Task: estimate the DFT (r2SCAN) result for diffusion of the Co self-interstitial along the coincidence interface of Si-terminated CoSi2(111) with Ru(0001) (matched at 7:13 surface cells, rotated by 5.2°, Ru strained by 2% and 2%) (remark: this method missed its lab check; an idealized interface).
Answer: [-101] migration barrier 2.70 eV, [1-21] migration barrier 2.70 eV, lowest-direction migration energy relative to bulk 0.01 eV and migration barrier in the easiest direction minus the bulk's, plus the segregation energy -0.37 eV

Task: estimate the hybrid DFT (HSE06) result for diffusion of the interstitial H along the Σ9 (221)[1-10] symmetric tilt grain boundary in diamond-cubic Si (with charge +1) (remark: not checked against measurements; no finite-size charge correction).
Answer: [1-10] migration barrier 0.72 eV, [11-4] migration barrier 0.85 eV and lowest-direction migration energy relative to bulk 0.22 eV

Task: estimate the optB86b-vdW on r2SCAN geometries result for Si diffusing by the vacancy mechanism in TiN [No. 225] (substitutional on the N site, paired with V_N) (remark: not checked against measurements; activation energies built on it missed their lab check).
Answer: migration energy for three-dimensional diffusion 2.72 eV and energy of the highest solute–vacancy exchange transition state above the lowest-energy solute–vacancy pair 2.59 eV

Task: estimate the RPBE result for a single vacancy (VIr) in Ir [No. 225] (remark: the same calculation in r2SCAN missed its lab check on diffusion in compounds, but not in pure metals).
Answer: E_mig 2.51 eV and E_f + E_m 4.05 eV

Q: What does RPBE give for the Si adatom on Ni/Si-terminated L12 Ni3Si(100) (top atoms shifted to the lowest form found in the cut's own cell) (remark: the same calculation in r2SCAN missed its lab check on pure metals' adatoms; uses lower magnetic states in which it wasn't relaxed)?
A: The energy barrier to migration is 0.42 eV and the activation energy for diffusion (formation + migration), stoichiometric crystal at 300 °C is 1.66 eV.

Task: estimate the PBEsol on r2SCAN geometries result for diffusion of interstitial Au in TaC [No. 225] (remark: not checked against measurements).
Answer: migration energy for three-dimensional diffusion 3.63 eV, highest saddle-point energy along the Au diffusion path relative to bulk Au 13.77 eV, energy cost of the true interstitial over the most stable form, where it replaces a host atom on its site 1.73 eV and interstitial migration energy E_m along a path that never takes a substitutional site 1.89 eV

Task: estimate the DFT-PBEsol result for diffusion of interstitial Na in corundum (Al2O3) (path: the lowest for long-range travel within one plane, charge +1) (remark: not checked against measurements).
Answer: E_mig 2.49 eV, ΔV_m (> 0 if the migration barrier rises under compression) 5.4 Å^3, dE_m/dε for in-plane biaxial strain, (001) plane (ε > 0 in tension) -48 meV/%, lower limit over orientations of the slope of hopping barrier versus tensile strain, uniaxial loading along [100] -60 meV/% and largest (most positive) strain coefficient of the migration energy among orientations, under uniaxial tension along [100] 11 meV/%

Task: estimate the optB86b-vdW on r2SCAN geometries result for Ni diffusing by the vacancy mechanism in RuAl [No. 221] (substitutional on the Ru site, paired with V_Ru) (remark: not checked against measurements; activation energies built on it missed their lab check).
Answer: migration energy for three-dimensional diffusion 2.28 eV and energy of the highest solute–vacancy exchange transition state above the lowest-energy solute–vacancy pair 2.00 eV

Task: estimate the RPBE on r2SCAN geometries result for Al migration by the vacancy mechanism in Ta2C [P-3m1] (on Ta's site, paired with a vacancy of Ta) (remark: not checked against measurements; activation energies built on it missed their lab check).
Answer: activation energy for migration within the (001) plane 3.33 eV, upper bound on the 3D migration barrier 5.49 eV and energy of the highest solute–vacancy exchange transition state above the lowest-energy solute–vacancy pair 1.65 eV

Task: estimate the DFT-PBEsol result for diffusion of interstitial He in baddeleyite (ZrO2) (path: the lowest for long-range travel within one plane, charge 0) (remark: not checked against measurements).
Answer: E_mig 1.56 eV, ΔV_m (> 0 if the migration barrier rises under compression) 4.6 Å^3, dE_m/dε for in-plane biaxial strain, (001) plane (ε > 0 in tension) -87 meV/% and strain derivative of the migration barrier for uniaxial stress along [100] (tensile strain positive) -42 meV/%

Q: What does DFT (r2SCAN) give for diffusion of interstitial Zn in NiSi [No. 62] (lattice constants ordered as b < a < c) (remark: not checked against measurements)?
A: The migration barrier E_m (∥ [010]) is 1.37 eV, the activation energy for migration within the (100) plane is 1.57 eV, the migration energy for three-dimensional diffusion is 1.77 eV and the highest saddle-point energy along the Zn diffusion path relative to bulk Zn is 3.70 eV.

Q: What does PBEsol on r2SCAN geometries give for Zn diffusing by the vacancy mechanism in Al3Sc [No. 221] (substitutional on the Al site, paired with V_Al) (remark: not checked against measurements; activation energies built on it missed their lab check)?
A: The migration energy for three-dimensional diffusion is 1.01 eV and the energy of the highest solute–vacancy exchange transition state above the lowest-energy solute–vacancy pair is 0.87 eV.

Task: estimate the RPBE result for an adsorbed tantalum atom on the Si/Ta-terminated (11-20) facet of TaSi2 in the C40 structure (most stable bulk-truncated termination) (remark: the same calculation in r2SCAN missed its lab check on pure metals' adatoms; a lower path may exist; this ideal face wouldn't be stable in equilibrium).
Answer: energy barrier to migration parallel to [001] 3.27 eV, diffusion activation energy parallel to [001], including the defect formation energy, for the stoichiometric crystal at 300 °C 4.29 eV, diffusion barrier along [001] measured from the lowest-energy metastable state on the pathway 2.58 eV, energy barrier to migration at right angles to [001] 2.79 eV, diffusion activation energy Q = E_f + E_m across [001], stoichiometric crystal at 300 °C 3.81 eV and saddle-point energy for migration across [001] relative to the path's lowest metastable state 1.50 eV

Q: What does optB86b-vdW on r2SCAN geometries give for Pd diffusing by the vacancy mechanism in TiSi2 [No. 70] (occupying the Si lattice site, associated with a missing Si atom, lattice constants in the order c > b > a) (remark: not checked against measurements; an upper bound; activation energies built on it missed their lab check)?
A: The activation energy for migration within the (001) plane is 1.05 eV, the upper bound on the 3D migration barrier is 1.06 eV and the energy of the highest solute–vacancy exchange transition state above the lowest-energy solute–vacancy pair is 0.88 eV.

Q: What does DFT-PBEsol give for Al–Ca vacancy pair in Al4Ca [No. 139] (remark: the same calculation in r2SCAN missed its lab check on diffusion in compounds; a lower path may exist)?
A: The migration barrier perpendicular to the c axis is 2.02 eV, the Q⊥c (formation plus migration), stoichiometric crystal at 300 °C is 3.00 eV and the in-plane (basal) migration barrier E_m (reference: lowest metastable intermediate on the path) is 1.71 eV.

Q: What does RPBE give for the W adatom on Si-terminated W5Si3-type W5Si3(101) (top atoms shifted to the lowest form found in the cut's own cell) (remark: the same calculation in r2SCAN missed its lab check on pure metals' adatoms; its lowest form is W on Si's site plus Si adatom; a lower path may exist; uses lower magnetic states in which it wasn't relaxed)?
A: The energy barrier to migration parallel to [-1-11] is 2.35 eV, the diffusion activation energy parallel to [-1-11], including the defect formation energy, for the stoichiometric crystal at 300 °C is 2.66 eV, the diffusion barrier along [-1-11] measured from the lowest-energy metastable state on the pathway is 1.74 eV, the E_TS − E(unreconstructed defect) for migration along [-1-11] is 1.58 eV, the energy barrier to migration at right angles to [-1-11] is 2.57 eV and the diffusion activation energy Q = E_f + E_m across [-1-11], stoichiometric crystal at 300 °C is 2.88 eV.

Q: What does PBEsol on r2SCAN geometries give for Co migration by the interstitial mechanism in MoC [P-6m2] (remark: not checked against measurements)?
A: The activation energy for migration within the (001) plane is 1.93 eV, the upper bound on the 3D migration barrier is 4.31 eV and the highest saddle-point energy along the Co diffusion path relative to bulk Co is 7.02 eV.

Task: estimate the hybrid DFT (HSE06) result for diffusion of interstitial Pd in m-HfO2 (path: the lowest for long-range travel within one plane, charge 0) (remark: not checked against measurements).
Answer: E_mig 2.50 eV, ΔV_m (> 0 if the migration barrier rises under compression) 10.8 Å^3, dE_m/dε for in-plane biaxial strain, (001) plane (ε > 0 in tension) -144 meV/% and strain derivative of the migration barrier for uniaxial stress along [100] (tensile strain positive) -37 meV/%

Task: estimate the DFT (r2SCAN) result for Ag migration by the vacancy mechanism in Mo [Im-3m] (path: the lowest for long-range travel, on Mo's site, paired with a vacancy of Mo).
Answer: E_mig 1.45 eV

Task: estimate the RPBE result for the surface vacancy defect (V_W) on BCC tungsten (310) (extended 156-site supercell, bulk-truncated surface) (remark: the same calculation in r2SCAN missed its lab check on pure metals' adatoms).
Answer: energy barrier to migration parallel to [001] 1.96 eV and energy barrier to migration at right angles to [001] 2.58 eV

Task: estimate the hybrid DFT (HSE06) result for diffusion of interstitial Li in Ge (path: the lowest for long-range travel, charge +1).
Answer: E_mig 0.46 eV

Task: estimate the DFT-PBEsol result for V_Ga-mediated Ge_Ga diffusion in GaN (path: the lowest for long-range travel within one plane, charge -2) (remark: not checked against measurements).
Answer: E_mig 2.37 eV

Q: What does PBEsol on r2SCAN geometries give for diffusion of interstitial Ru in Mo2N [No. 141] (remark: not checked against measurements; the host's order may not be its lowest; the perfect host can distort, which makes this less sure; a lower, rearranged form of the interstitial may be missing; a lower, disordered structure isn't counted)?
A: The migration energy for three-dimensional diffusion is 1.42 eV and the highest saddle-point energy along the Ru diffusion path relative to bulk Ru is 6.59 eV.

Q: What does DFT-PBEsol give for diffusion of interstitial O in zinc blende ZnS [No. 216] (path: the lowest for long-range travel, charge 0) (remark: not checked against measurements)?
A: The E_mig is 1.26 eV, the ΔV_m (> 0 if the migration barrier rises under compression) is 0.1 Å^3, the dE_m/dε for in-plane biaxial strain, (001) plane (ε > 0 in tension, min. over orientations) is -22 meV/%, the strain derivative of the migration barrier for biaxial strain in the (001) plane (tensile positive), maximum over orientations is 42 meV/%, the lower limit over orientations of the slope of hopping barrier versus tensile strain, uniaxial loading along [110] is -11 meV/% and the largest (most positive) strain coefficient of the migration energy among orientations, under uniaxial tension along [110] is 26 meV/%.

Task: estimate the optB86b-vdW on r2SCAN geometries result for Nb vacancy migration in Nb [No. 229] (native-atom diffusion, not impurity diffusion) (remark: not checked against measurements).
Answer: migration energy for three-dimensional diffusion 0.56 eV

Task: estimate the RPBE result for an isolated Al adatom on tetragonal D0_22 Al3Nb(001) with Al termination (most stable bulk-truncated termination) (remark: the same calculation in r2SCAN missed its lab check on pure metals' adatoms; this ideal face wouldn't be stable in equilibrium).
Answer: energy barrier to migration 0.67 eV and migration barrier counted from the lowest metastable state on its path 0.56 eV

Q: What does DFT (r2SCAN) give for diffusion of the N vacancy along the (10-12) twin boundary in WC-type TaN (remark: not checked against measurements)?
A: The [1-210] migration barrier is 2.51 eV, the [10-1-1] migration barrier is 3.94 eV, the lowest-direction migration energy relative to bulk is -1.81 eV and the migration barrier in the easiest direction minus the bulk's, plus the segregation energy is -3.73 eV.

Task: estimate the hybrid DFT (HSE06) result for diffusion of interstitial Cu in CaF2 [No. 225] (path: the lowest for long-range travel, charge +1) (remark: not checked against measurements).
Answer: E_mig 1.39 eV, ΔV_m (> 0 if the migration barrier rises under compression) 15.2 Å^3, dE_m/dε for in-plane biaxial strain, (001) plane (ε > 0 in tension, min. over orientations) -126 meV/%, strain derivative of the migration barrier for biaxial strain in the (001) plane (tensile positive), maximum over orientations -99 meV/%, lower limit over orientations of the slope of hopping barrier versus tensile strain, uniaxial loading along [110] -117 meV/% and largest (most positive) strain coefficient of the migration energy among orientations, under uniaxial tension along [110] 66 meV/%

Q: What does DFT-PBEsol give for a Mo self-interstitial (Mo_i) in Mo3Si [No. 223] (remark: the same calculation in r2SCAN missed its lab check on diffusion in compounds; its lowest form is Mo on Si's site plus Si interstitial)?
A: The E_mig is 0.74 eV, the activation energy for diffusion (formation + migration), stoichiometric crystal at 300 °C is 8.29 eV and the migration barrier relative to the lowest metastable state along the path is 0.54 eV.

Task: estimate the DFT (r2SCAN) result for W diffusing by the vacancy mechanism in VN [No. 187] (on the V sublattice, in a pair with one V vacancy) (remark: not checked against measurements; activation energies built on it missed their lab check).
Answer: migration barrier E_m (∥ [001]) 3.82 eV, upper bound on the 3D migration barrier 4.06 eV and energy of the highest solute–vacancy exchange transition state above the lowest-energy solute–vacancy pair 3.82 eV

Task: estimate the PBEsol on r2SCAN geometries result for diffusion of interstitial Ag in WC [No. 187] (remark: not checked against measurements).
Answer: activation energy for migration within the (001) plane 1.82 eV, upper bound on the 3D migration barrier 4.21 eV, highest saddle-point energy along the Ag diffusion path relative to bulk Ag 15.05 eV, energy cost of the true interstitial over the most stable form, where it replaces a host atom on its site 0.38 eV and interstitial migration energy E_m along a path that never takes a substitutional site 4.25 eV

Q: What does RPBE on r2SCAN geometries give for Ru migration by the vacancy mechanism in Ta2AlC [P63/mmc] (on Al's site, paired with a vacancy of Al) (remark: not checked against measurements; activation energies built on it missed their lab check)?
A: The activation energy for migration within the (001) plane is 0.90 eV and the energy of the highest solute–vacancy exchange transition state above the lowest-energy solute–vacancy pair is 0.90 eV.